Crystal, Space group, Functional, Result
monoclinic Sr2CdWO6, -, DFT-r2SCAN, average partial charge on strontium by Bader partitioning 1.64 e; average partial charge on cadmium by Bader partitioning 1.34 e; average partial charge on tungsten by Bader partitioning 3.13 e; average partial charge on oxygen by Bader partitioning -1.29 e
Ag2PbRuBr8, P2/m, r²SCAN+rVV10, average partial charge on silver by Bader partitioning 0.54 e; average partial charge on lead by Bader partitioning 1.21 e; average partial charge on ruthenium by Bader partitioning 0.99 e; average partial charge on bromine by Bader partitioning -0.41 e
CaPdAuSn, F-43m, DFT-r2SCAN, average partial charge on calcium by Bader partitioning 1.38 e; average partial charge on palladium by Bader partitioning -0.68 e; average partial charge on gold by Bader partitioning -0.95 e; average partial charge on tin by Bader partitioning 0.25 e
Na5Cu3(PO4)4, P-1, DFT-r2SCAN, average partial charge on sodium by Bader partitioning 0.89 e; average partial charge on copper by Bader partitioning 1.34 e; average partial charge on phosphorus by Bader partitioning 3.85 e; average partial charge on oxygen by Bader partitioning -1.49 e
LiTiSn(PO4)3, R3c, DFT-r2SCAN, average partial charge on lithium by Bader partitioning 0.93 e; average partial charge on titanium by Bader partitioning 2.47 e; average partial charge on tin by Bader partitioning 2.80 e; average partial charge on phosphorus by Bader partitioning 3.92 e; average partial charge on oxygen by Bader partitioning -1.50 e
LaCoAl5, P4/mmm, DFT-r2SCAN, average partial charge on lanthanum by Bader partitioning 0.89 e; average partial charge on cobalt by Bader partitioning -3.45 e; average partial charge on aluminum by Bader partitioning 0.51 e
SrAg2Ga2, P4/nmm, DFT-r2SCAN, average partial charge on strontium by Bader partitioning 1.41 e; average partial charge on silver by Bader partitioning -0.64 e; average partial charge on gallium by Bader partitioning -0.06 e
CaN, C2/m, DFT-r2SCAN, average partial charge on calcium by Bader partitioning 1.40 e; average partial charge on nitrogen by Bader partitioning -1.40 e
BaAg3F12, R-3c, DFT-r2SCAN, average partial charge on silver by Bader partitioning 1.57 e; average partial charge on barium by Bader partitioning 1.77 e; average partial charge on fluorine by Bader partitioning -0.54 e
BaCuZn3, Cmcm, DFT-r2SCAN, average partial charge on barium by Bader partitioning 1.05 e; average partial charge on copper by Bader partitioning -0.34 e; average partial charge on zinc by Bader partitioning -0.24 e
Mg17InAl11, Cm, DFT-r2SCAN, average partial charge on magnesium by Bader partitioning 1.36 e; average partial charge on indium by Bader partitioning -2.29 e; average partial charge on aluminum by Bader partitioning -1.89 e
Pd7AgP2, I4/mmm, DFT-r2SCAN, average partial charge on palladium by Bader partitioning -0.04 e; average partial charge on silver by Bader partitioning 0.13 e; average partial charge on phosphorus by Bader partitioning 0.07 e
Y2PtAuIn4, Amm2, DFT-r2SCAN, average partial charge on yttrium by Bader partitioning 1.67 e; average partial charge on platinum by Bader partitioning -1.70 e; average partial charge on gold by Bader partitioning -1.53 e; average partial charge on indium by Bader partitioning -0.03 e
Cs6Au3Br2Cl, C2/m, r²SCAN+rVV10, average partial charge on cesium by Bader partitioning 0.81 e; average partial charge on gold by Bader partitioning -0.78 e; average partial charge on bromine by Bader partitioning -0.83 e; average partial charge on chlorine by Bader partitioning -0.85 e
SrCr(PO4)2, P-1, r²SCAN+U, average partial charge on strontium by Bader partitioning 1.71 e; average partial charge on chromium by Bader partitioning 2.09 e; average partial charge on phosphorus by Bader partitioning 3.86 e; average partial charge on oxygen by Bader partitioning -1.44 e
BaCaCrF7, P2/c, r²SCAN+U, average partial charge on barium by Bader partitioning 1.76 e; average partial charge on calcium by Bader partitioning 1.70 e; average partial charge on chromium by Bader partitioning 2.04 e; average partial charge on fluorine by Bader partitioning -0.79 e